Within r²SCAN+rVV10//rev-vdW-DF2, the elementary step SiH<sub>3</sub>N(CH<sub>3</sub>)<sub>2</sub>* → SiH<sub>2</sub>N(CH<sub>3</sub>)<sub>2</sub>* + H* on the Si-terminated (011) surface of PtSi (axes b < a < c) (remark: not checked against measurements) is found to have a reaction energy with each species adsorbed separately of -1.25 eV. Within HISS, a-InGaZnO (In:Ga:Zn = 1:3:6) with one O atom replaced by F (original O-site coordination: 1 Ga + 3 Zn at 1.84, 1.99, 2.01 and 2.07 Å, respectively) (remark: a learned potential made the glass; not checked against measurements; one site in one model) is found to have a transition level ε(1+/1−) measured down from the CBM of -0.31 eV. Within r²SCAN+rVV10, Be-doped rock-salt MgO (12 Be replacing Mg in 16 formula units) (stress-free I4132 structure, lowest-energy arrangement identified) (remark: not checked against measurements; the rock-salt cell is probably only metastable; the structure is a saddle, not a minimum) is found to have an ECN of Mg of 6, a maximum deviation of magnesium from its ideal crystallographic position of 0.00 Å and a maximum deviation of oxygen from its ideal crystallographic position of 0.15 Å. Within ωB97M-V//ωB97X-D3(BJ), dissociative ionization of gaseous TiCl<sub>3</sub>(OCH<sub>2</sub>CF<sub>3</sub>) by electron impact to give TiCl<sub>3</sub>, rearranged OCH<sub>2</sub>CF<sub>3</sub>⁺ and 2 outgoing electrons (remark: not checked against measurements) is found to have an E<sub>th</sub> (thermochemical, 0 K) of 11.57 eV.